DFT results

Ti(N3)Cl3 (titanium azide trichloride) (P-1) by r²SCAN+rVV10 => mean Bader atomic volume of titanium 8.2 Å3, mean Bader atomic volume of nitrogen 13.3 Å3, mean Bader atomic volume of chlorine 29.6 Å3
Sn2Al3La3 (Cmcm) by r2SCAN => ε_2 at 3 eV excluding the intraband (Drude) term 14, ε_2 at 5 eV excluding the intraband (Drude) term 8.3
Al6CuLa2Si4 (R-3m) by r2SCAN => spectral reflectance R(λ) at 450 nm 49 %, spectral reflectance R(λ) at 550 nm 48 %, spectral reflectance R(λ) at 633 nm 48 %, spectral reflectance R(λ) at 650 nm 49 %
PdIrBa2N (P4/mmm) by r²SCAN+rVV10 => ε_2 at 0.5 eV excluding the intraband (Drude) term 12, ε_2 at 0.75 eV excluding the intraband (Drude) term 12, ε_2 at 1 eV excluding the intraband (Drude) term 11, ε_2 at 1.25 eV excluding the intraband (Drude) term 10, ε_2 at 1.5 eV excluding the intraband (Drude) term 9.9, ε_2 at 2 eV excluding the intraband (Drude) term 13